formula, space group, method, result
orthorhombic Sc₅Ge₂Bi₂, Cmce, DFT (r2SCAN), Drude plasma energy ħΩ_p 1.56 eV; √⟨v_F²⟩ 1.80 ×10⁵ m/s; bulk resistivity × electron mean free path 38.2 ×10⁻¹⁶ Ω m²; lowest plasma frequency ωp 0.97 eV; maximum plasma frequency 1.80 eV; ρ × λ (best axis) 29.0 ×10⁻¹⁶ Ω m²
orthorhombic SrPdGa₂Ge, Cmcm, DFT (r2SCAN), Drude plasma energy ħΩ_p 4.48 eV; √⟨v_F²⟩ 7.46 ×10⁵ m/s; bulk resistivity × electron mean free path 19.0 ×10⁻¹⁶ Ω m²; lowest plasma frequency ωp 4.38 eV; maximum plasma frequency 4.57 eV; ρ × λ (best axis) 18.9 ×10⁻¹⁶ Ω m²
tetragonal La₂CoPt₃Si₄, P-4m2, DFT (r2SCAN), Drude plasma energy ħΩ_p 2.92 eV; √⟨v_F²⟩ 3.70 ×10⁵ m/s; bulk resistivity × electron mean free path 23.7 ×10⁻¹⁶ Ω m²; lowest plasma frequency ωp 1.92 eV; maximum plasma frequency 3.31 eV; ρ × λ (best axis) 19.1 ×10⁻¹⁶ Ω m²
trigonal BiZrIrO₆, P-31c, DFT (r2SCAN), Drude plasma energy ħΩ_p 1.07 eV; √⟨v_F²⟩ 1.59 ×10⁵ m/s; bulk resistivity × electron mean free path 73.4 ×10⁻¹⁶ Ω m²; lowest plasma frequency ωp 0.99 eV; maximum plasma frequency 1.20 eV; ρ × λ (best axis) 59.4 ×10⁻¹⁶ Ω m²
rhombohedral Mg₂Zn₃Ge, R-3m, DFT (r2SCAN), Drude plasma energy ħΩ_p 7.31 eV; √⟨v_F²⟩ 11.1 ×10⁵ m/s; bulk resistivity × electron mean free path 11.0 ×10⁻¹⁶ Ω m²; lowest plasma frequency ωp 6.49 eV; maximum plasma frequency 8.71 eV; ρ × λ (best axis) 8.23 ×10⁻¹⁶ Ω m²
trigonal Mo₂C, P-31m, DFT (r2SCAN), Drude plasma energy ħΩ_p 4.60 eV; √⟨v_F²⟩ 3.97 ×10⁵ m/s; bulk resistivity × electron mean free path 9.88 ×10⁻¹⁶ Ω m²; lowest plasma frequency ωp 4.47 eV; maximum plasma frequency 4.67 eV; ρ × λ (best axis) 9.80 ×10⁻¹⁶ Ω m²
hexagonal TaRu₇, P-6m2, DFT (r2SCAN), Drude plasma energy ħΩ_p 5.75 eV; √⟨v_F²⟩ 4.08 ×10⁵ m/s; bulk resistivity × electron mean free path 6.64 ×10⁻¹⁶ Ω m²; lowest plasma frequency ωp 5.29 eV; maximum plasma frequency 6.58 eV; ρ × λ (best axis) 4.69 ×10⁻¹⁶ Ω m²
CaScHfPt2, I-4m2, DFT (r2SCAN), Drude plasma energy ħΩ_p 3.24 eV; √⟨v_F²⟩ 3.45 ×10⁵ m/s; bulk resistivity × electron mean free path 17.4 ×10⁻¹⁶ Ω m²; lowest plasma frequency ωp 3.19 eV; maximum plasma frequency 3.34 eV; ρ × λ (best axis) 16.3 ×10⁻¹⁶ Ω m²
tetragonal CuAg₅, P4/mmm, DFT (r2SCAN), Drude plasma energy ħΩ_p 8.53 eV; √⟨v_F²⟩ 13.2 ×10⁵ m/s; bulk resistivity × electron mean free path 9.24 ×10⁻¹⁶ Ω m²; lowest plasma frequency ωp 8.28 eV; maximum plasma frequency 9.00 eV; ρ × λ (best axis) 8.84 ×10⁻¹⁶ Ω m²
trigonal Ni₂ZnSi₂, P-3m1, DFT (r2SCAN), Drude plasma energy ħΩ_p 5.13 eV; √⟨v_F²⟩ 7.45 ×10⁵ m/s; bulk resistivity × electron mean free path 14.2 ×10⁻¹⁶ Ω m²; lowest plasma frequency ωp 5.13 eV; maximum plasma frequency 5.14 eV; ρ × λ (best axis) 13.9 ×10⁻¹⁶ Ω m²
La4PdCu3, Pmm2, DFT (r2SCAN), Drude plasma energy ħΩ_p 3.12 eV; √⟨v_F²⟩ 3.39 ×10⁵ m/s; bulk resistivity × electron mean free path 18.8 ×10⁻¹⁶ Ω m²; lowest plasma frequency ωp 2.51 eV; maximum plasma frequency 3.60 eV; ρ × λ (best axis) 13.9 ×10⁻¹⁶ Ω m²
LaAsTe, P4/nmm, r2SCAN+rVV10, Drude plasma energy ħΩ_p 4.68 eV; √⟨v_F²⟩ 9.04 ×10⁵ m/s; bulk resistivity × electron mean free path 22.4 ×10⁻¹⁶ Ω m²; lowest plasma frequency ωp 2.20 eV; maximum plasma frequency 5.51 eV; ρ × λ (best axis) 17.3 ×10⁻¹⁶ Ω m²
monoclinic La₈AgGa₂, C2/m, DFT (r2SCAN), Drude plasma energy ħΩ_p 2.18 eV; √⟨v_F²⟩ 2.53 ×10⁵ m/s; bulk resistivity × electron mean free path 28.1 ×10⁻¹⁶ Ω m²; lowest plasma frequency ωp 1.82 eV; maximum plasma frequency 2.37 eV; ρ × λ (best axis) 24.6 ×10⁻¹⁶ Ω m²
tetragonal Sr₂Mg₄Sn₃Bi, P-4m2, DFT (r2SCAN), Drude plasma energy ħΩ_p 4.18 eV; √⟨v_F²⟩ 14.0 ×10⁵ m/s; bulk resistivity × electron mean free path 40.7 ×10⁻¹⁶ Ω m²; lowest plasma frequency ωp 0.25 eV; maximum plasma frequency 5.12 eV; ρ × λ (best axis) 27.2 ×10⁻¹⁶ Ω m²
Cu4AuSi, Imma, DFT (r2SCAN), Drude plasma energy ħΩ_p 6.82 eV; √⟨v_F²⟩ 8.65 ×10⁵ m/s; bulk resistivity × electron mean free path 9.58 ×10⁻¹⁶ Ω m²; lowest plasma frequency ωp 5.87 eV; maximum plasma frequency 7.29 eV; ρ × λ (best axis) 8.54 ×10⁻¹⁶ Ω m²
BaPd4As2, Cmmm, DFT (r2SCAN), Drude plasma energy ħΩ_p 4.15 eV; √⟨v_F²⟩ 4.93 ×10⁵ m/s; bulk resistivity × electron mean free path 14.8 ×10⁻¹⁶ Ω m²; lowest plasma frequency ωp 3.33 eV; maximum plasma frequency 4.80 eV; ρ × λ (best axis) 12.0 ×10⁻¹⁶ Ω m²
tetragonal Ti₂VPd, P4/mmm, DFT (r2SCAN), Drude plasma energy ħΩ_p 2.93 eV; √⟨v_F²⟩ 2.44 ×10⁵ m/s; bulk resistivity × electron mean free path 15.7 ×10⁻¹⁶ Ω m²; lowest plasma frequency ωp 2.35 eV; maximum plasma frequency 3.18 eV; ρ × λ (best axis) 14.0 ×10⁻¹⁶ Ω m²
monoclinic IrPtGe₂, P2₁/m, DFT (r2SCAN), Drude plasma energy ħΩ_p 3.95 eV; √⟨v_F²⟩ 8.23 ×10⁵ m/s; bulk resistivity × electron mean free path 26.6 ×10⁻¹⁶ Ω m²; lowest plasma frequency ωp 2.81 eV; maximum plasma frequency 5.32 eV; ρ × λ (best axis) 14.7 ×10⁻¹⁶ Ω m²
Hf4BTe5, C2/m, r2SCAN+rVV10, Drude plasma energy ħΩ_p 2.42 eV; √⟨v_F²⟩ 4.11 ×10⁵ m/s; bulk resistivity × electron mean free path 36.2 ×10⁻¹⁶ Ω m²; lowest plasma frequency ωp 1.57 eV; maximum plasma frequency 3.25 eV; ρ × λ (best axis) 20.9 ×10⁻¹⁶ Ω m²
monoclinic Rb₆I₂BrCl₂, C2/m, r2SCAN+rVV10, Drude plasma energy ħΩ_p 0.21 eV; √⟨v_F²⟩ 1.45 ×10⁵ m/s; lowest plasma frequency ωp 0.21 eV; maximum plasma frequency 0.22 eV; transport spin polarization -73 %
tetragonal Li₄Ag₄Au, I4/mmm, DFT (r2SCAN), Drude plasma energy ħΩ_p 5.06 eV; √⟨v_F²⟩ 8.36 ×10⁵ m/s; bulk resistivity × electron mean free path 17.1 ×10⁻¹⁶ Ω m²; lowest plasma frequency ωp 4.76 eV; maximum plasma frequency 5.61 eV; ρ × λ (best axis) 14.4 ×10⁻¹⁶ Ω m²
monoclinic Li₃PaPu₂Te₆, C2/m, r2SCAN+rVV10, Drude plasma energy ħΩ_p 0.45 eV; √⟨v_F²⟩ 0.47 ×10⁵ m/s; bulk resistivity × electron mean free path 138 ×10⁻¹⁶ Ω m²; lowest plasma frequency ωp 0.35 eV; maximum plasma frequency 0.52 eV; ρ × λ (best axis) 99.6 ×10⁻¹⁶ Ω m²
orthorhombic Hf₄BN₂, Cmcm, DFT (r2SCAN), Drude plasma energy ħΩ_p 3.12 eV; √⟨v_F²⟩ 4.28 ×10⁵ m/s; bulk resistivity × electron mean free path 24.1 ×10⁻¹⁶ Ω m²; lowest plasma frequency ωp 2.71 eV; maximum plasma frequency 3.48 eV; ρ × λ (best axis) 19.7 ×10⁻¹⁶ Ω m²
orthorhombic Fe₅Co₆Si, Immm, DFT (r2SCAN), Drude plasma energy ħΩ_p 5.30 eV; √⟨v_F²⟩ 6.49 ×10⁵ m/s; bulk resistivity × electron mean free path 13.5 ×10⁻¹⁶ Ω m²; lowest plasma frequency ωp 4.80 eV; maximum plasma frequency 5.64 eV; ρ × λ (best axis) 12.1 ×10⁻¹⁶ Ω m²